First-principles data

AlCuTeSe (Cc, no. 9) was studied in DFT (r2SCAN) (remark: signs depend on the cell's orientation), where its piezoelectric stress coefficient (e11) equals -0.04 C/m², its piezoelectric stress coefficient (e12) equals 0.03 C/m², its piezoelectric stress coefficient (e13) equals 0.03 C/m², its piezoelectric stress coefficient (e15) equals 0.01 C/m², its piezoelectric stress coefficient (e24) equals 0.00 C/m² and its piezoelectric stress coefficient (e26) equals 0.00 C/m².

Within DFT (r2SCAN), Hf3SnO8 (P2) (remark: signs depend on the cell's orientation) is found to have a piezoelectric stress coefficient (e14) of 0.38 C/m², a piezoelectric stress coefficient (e16) of 0.25 C/m², a piezoelectric stress coefficient (e21) of -0.08 C/m², a piezoelectric stress coefficient (e22) of -0.12 C/m², a piezoelectric stress coefficient (e23) of -0.11 C/m² and a piezoelectric stress coefficient (e25) of 0.09 C/m².

Within r2SCAN+rVV10 and r2SCAN, NbOBr$_{3}$ (P-42$_{1}$m, no. 113) (remark: signs depend on the cell's orientation) is found to have a piezoelectric stress coefficient (e14) of 0.00 C/m² and a piezoelectric stress coefficient (e36) of 0.02 C/m².

BaHfSi₃O₉ (P6̄c2) was studied in DFT (r2SCAN) (remark: signs depend on the cell's orientation), where its piezoelectric stress coefficient (e22) equals 0.17 C/m².

Within DFT (r2SCAN), Li$_{2}$B$_{10}$H$_{10}$ (P6$_{4}$22, no. 181) (remark: signs depend on the cell's orientation) is found to have a piezoelectric stress coefficient (e14) of -0.03 C/m².

NaYP2O7 (P21) was studied in DFT (r2SCAN) (remark: signs depend on the cell's orientation), where its piezoelectric stress coefficient (e34) equals 0.00 C/m² and its piezoelectric stress coefficient (e36) equals 0.15 C/m².

Within r2SCAN+U and HSE06, MoSnO$_{4}$ (I4$_{1}$md, no. 109) (remark: signs depend on the cell's orientation) is found to have a piezoelectric stress coefficient (e15) of -0.48 C/m², a piezoelectric stress coefficient (e31) of -0.08 C/m² and a piezoelectric stress coefficient (e33) of 0.12 C/m².

Within r2SCAN and HSE06, CuP$_{3}$O$_{9}$ (Cc, no. 9) (remark: signs depend on the cell's orientation) is found to have a piezoelectric stress coefficient (e31) of -0.07 C/m², a piezoelectric stress coefficient (e32) of -0.09 C/m², a piezoelectric stress coefficient (e33) of 0.02 C/m² and a piezoelectric stress coefficient (e35) of 0.09 C/m².

ZrTiS6 (Pm) was studied in r2SCAN+rVV10 and r2SCAN (remark: signs depend on the cell's orientation), where its piezoelectric stress coefficient (e11) equals 0.02 C/m², its piezoelectric stress coefficient (e12) equals 0.00 C/m², its piezoelectric stress coefficient (e13) equals 0.00 C/m², its piezoelectric stress coefficient (e15) equals -0.01 C/m², its piezoelectric stress coefficient (e24) equals 0.05 C/m² and its piezoelectric stress coefficient (e26) equals 0.01 C/m².

Ag$_{3}$AsS$_{4}$ (Pmn2$_{1}$, no. 31) was studied in DFT (r2SCAN) (remark: signs depend on the cell's orientation), where its piezoelectric stress coefficient (e15) equals 0.16 C/m², its piezoelectric stress coefficient (e24) equals 0.20 C/m², its piezoelectric stress coefficient (e31) equals 0.09 C/m², its piezoelectric stress coefficient (e32) equals 0.28 C/m² and its piezoelectric stress coefficient (e33) equals -0.65 C/m².

Within DFT (r2SCAN), Sr$_{2}$GeO$_{4}$ (Pna2$_{1}$, no. 33) (remark: signs depend on the cell's orientation) is found to have a piezoelectric stress coefficient (e15) of -0.20 C/m², a piezoelectric stress coefficient (e24) of 0.10 C/m², a piezoelectric stress coefficient (e31) of -0.01 C/m², a piezoelectric stress coefficient (e32) of -0.02 C/m² and a piezoelectric stress coefficient (e33) of -0.09 C/m².

Within r2SCAN and HSE06, AgTiMoO₆ (P1) (remark: signs depend on the cell's orientation) is found to have a piezoelectric stress coefficient (e21) of -0.08 C/m², a piezoelectric stress coefficient (e22) of 0.33 C/m², a piezoelectric stress coefficient (e23) of -0.32 C/m², a piezoelectric stress coefficient (e24) of 0.09 C/m², a piezoelectric stress coefficient (e25) of -0.18 C/m² and a piezoelectric stress coefficient (e26) of -0.14 C/m².

Within DFT (r2SCAN), ordered Mg$_{0.8}$Cd$_{0.2}$S (P3m1, no. 156) (remark: signs depend on the cell's orientation) is found to have a piezoelectric stress coefficient (e15) of 0.19 C/m², a piezoelectric stress coefficient (e22) of -0.02 C/m², a piezoelectric stress coefficient (e31) of 0.25 C/m² and a piezoelectric stress coefficient (e33) of -0.59 C/m².

LiClO4·3H2O (P63mc) was studied in r2SCAN+rVV10 and r2SCAN (remark: signs depend on the cell's orientation), where its piezoelectric stress coefficient (e15) equals 0.00 C/m², its piezoelectric stress coefficient (e31) equals 0.08 C/m² and its piezoelectric stress coefficient (e33) equals 0.13 C/m².

Within r2SCAN+U and HSE06, V$_{4}$SrO$_{10}$ (Cm, no. 8) (remark: signs depend on the cell's orientation) is found to have a piezoelectric stress coefficient (e11) of 1.94 C/m², a piezoelectric stress coefficient (e12) of -0.69 C/m², a piezoelectric stress coefficient (e13) of -0.10 C/m², a piezoelectric stress coefficient (e15) of 0.35 C/m², a piezoelectric stress coefficient (e24) of 0.05 C/m² and a piezoelectric stress coefficient (e26) of -0.01 C/m².

ordered RuAs$_{0.5}$P$_{1.5}$ (Pm, no. 6) was studied in DFT (r2SCAN) (remark: signs depend on the cell's orientation), where its piezoelectric stress coefficient (e11) equals -0.09 C/m², its piezoelectric stress coefficient (e12) equals 0.05 C/m², its piezoelectric stress coefficient (e13) equals 0.03 C/m², its piezoelectric stress coefficient (e15) equals 0.02 C/m², its piezoelectric stress coefficient (e24) equals -0.05 C/m² and its piezoelectric stress coefficient (e26) equals -0.11 C/m².

Within r2SCAN+rVV10 and PBEsol+U, MnGa2TeSe3 (P1) (remark: signs depend on the cell's orientation) is found to have a piezoelectric stress coefficient (e21) of 0.01 C/m², a piezoelectric stress coefficient (e22) of 0.03 C/m², a piezoelectric stress coefficient (e23) of 0.01 C/m², a piezoelectric stress coefficient (e24) of 0.01 C/m², a piezoelectric stress coefficient (e25) of -0.04 C/m² and a piezoelectric stress coefficient (e26) of 0.03 C/m².

WNi$_{2}$ZnO$_{6}$ (R3, no. 146) was studied in r2SCAN+U and HSE06 (remark: signs depend on the cell's orientation), where its piezoelectric stress coefficient (e11) equals 0.38 C/m², its piezoelectric stress coefficient (e14) equals -0.52 C/m², its piezoelectric stress coefficient (e15) equals -1.22 C/m², its piezoelectric stress coefficient (e22) equals -0.39 C/m², its piezoelectric stress coefficient (e31) equals -2.90 C/m² and its piezoelectric stress coefficient (e33) equals -3.02 C/m².

Within DFT (r2SCAN), IrSi$_{3}$As$_{2}$ (P1, no. 1) (remark: signs depend on the cell's orientation) is found to have a piezoelectric stress coefficient (e21) of 0.08 C/m², a piezoelectric stress coefficient (e22) of -0.14 C/m², a piezoelectric stress coefficient (e23) of 0.05 C/m², a piezoelectric stress coefficient (e24) of 0.07 C/m², a piezoelectric stress coefficient (e25) of 0.00 C/m² and a piezoelectric stress coefficient (e26) of -0.05 C/m².

AlSiCN (P3m1, no. 156) was studied in DFT (r2SCAN) (remark: signs depend on the cell's orientation), where its piezoelectric stress coefficient (e15) equals 0.29 C/m², its piezoelectric stress coefficient (e22) equals 0.17 C/m², its piezoelectric stress coefficient (e31) equals 0.41 C/m² and its piezoelectric stress coefficient (e33) equals -1.01 C/m².

Within r2SCAN+U and HSE06, MoLa$_{3}$O$_{7}$ (P2$_{1}$2$_{1}$2$_{1}$, no. 19) (remark: signs depend on the cell's orientation) is found to have a piezoelectric stress coefficient (e14) of 0.08 C/m², a piezoelectric stress coefficient (e25) of -0.19 C/m² and a piezoelectric stress coefficient (e36) of 0.17 C/m².

ordered Mg$_{0.2}$Cd$_{0.8}$S (I-4, no. 82) was studied in r2SCAN+rVV10 and r2SCAN (remark: signs depend on the cell's orientation), where its piezoelectric stress coefficient (e14) equals 0.28 C/m², its piezoelectric stress coefficient (e15) equals 0.20 C/m², its piezoelectric stress coefficient (e31) equals 0.20 C/m² and its piezoelectric stress coefficient (e36) equals 0.27 C/m².

Within r2SCAN+rVV10 and r2SCAN, ordered Mg$_{0.75}$Hg$_{0.25}$Se (Pmn2$_{1}$, no. 31) (remark: signs depend on the cell's orientation) is found to have a piezoelectric stress coefficient (e15) of -0.19 C/m², a piezoelectric stress coefficient (e24) of -0.19 C/m², a piezoelectric stress coefficient (e31) of -0.21 C/m², a piezoelectric stress coefficient (e32) of -0.21 C/m² and a piezoelectric stress coefficient (e33) of 0.37 C/m².

ordered Hg$_{0.5}$Zn$_{0.5}$S (Pna2$_{1}$, no. 33) was studied in DFT (r2SCAN) (remark: signs depend on the cell's orientation), where its piezoelectric stress coefficient (e15) equals 0.25 C/m², its piezoelectric stress coefficient (e24) equals 0.24 C/m², its piezoelectric stress coefficient (e31) equals 0.29 C/m², its piezoelectric stress coefficient (e32) equals 0.33 C/m² and its piezoelectric stress coefficient (e33) equals -0.45 C/m².

Ag5AuF4 (Cm) was studied in DFT (r2SCAN) (remark: signs depend on the cell's orientation), where its piezoelectric stress coefficient (e11) equals 0.14 C/m², its piezoelectric stress coefficient (e12) equals 0.19 C/m², its piezoelectric stress coefficient (e13) equals -0.15 C/m², its piezoelectric stress coefficient (e15) equals -0.02 C/m², its piezoelectric stress coefficient (e24) equals -0.04 C/m² and its piezoelectric stress coefficient (e26) equals -0.02 C/m².

Within DFT (r2SCAN), Ta$_{2}$AgLaO$_{7}$ (I-4m2, no. 119) (remark: signs depend on the cell's orientation) is found to have a piezoelectric stress coefficient (e15) of 0.53 C/m² and a piezoelectric stress coefficient (e31) of 0.18 C/m².

Within r2SCAN+U and HSE06, Ni2FeSbO6 (R3) (remark: signs depend on the cell's orientation) is found to have a piezoelectric stress coefficient (e11) of -0.02 C/m², a piezoelectric stress coefficient (e14) of 0.05 C/m², a piezoelectric stress coefficient (e15) of 0.52 C/m², a piezoelectric stress coefficient (e22) of 0.25 C/m², a piezoelectric stress coefficient (e31) of 0.15 C/m² and a piezoelectric stress coefficient (e33) of 0.18 C/m².

ordered Mg$_{0.2}$Hg$_{0.4}$Cd$_{0.4}$Se (I-4m2, no. 119) was studied in r2SCAN+rVV10 and r2SCAN (remark: signs depend on the cell's orientation), where its piezoelectric stress coefficient (e15) equals -0.31 C/m² and its piezoelectric stress coefficient (e31) equals -0.28 C/m².

BiAlB$_{2}$O$_{6}$ (C2, no. 5) was studied in DFT (r2SCAN) (remark: signs depend on the cell's orientation), where its piezoelectric stress coefficient (e34) equals -0.38 C/m² and its piezoelectric stress coefficient (e36) equals 0.11 C/m².

Within r2SCAN+rVV10 and r2SCAN, BaLiAs (P-6m2, no. 187) (remark: signs depend on the cell's orientation) is found to have a piezoelectric stress coefficient (e22) of -0.30 C/m².

Within r2SCAN+rVV10 and r2SCAN, MgCdSe2 (R3m) (remark: signs depend on the cell's orientation) is found to have a piezoelectric stress coefficient (e15) of 0.12 C/m², a piezoelectric stress coefficient (e22) of 0.19 C/m², a piezoelectric stress coefficient (e31) of 0.13 C/m² and a piezoelectric stress coefficient (e33) of -0.29 C/m².

Within DFT (r2SCAN), wurtzite BeO (remark: signs depend on the cell's orientation) is found to have a piezoelectric stress coefficient (e15) of -0.04 C/m², a piezoelectric stress coefficient (e31) of -0.16 C/m² and a piezoelectric stress coefficient (e33) of 0.26 C/m². As measured, it has a piezoelectric coefficient e31 of -0.051 C/m² (hexagonal, single crystal) and a piezoelectric coefficient e33 of 0.092 C/m² (hexagonal, single crystal).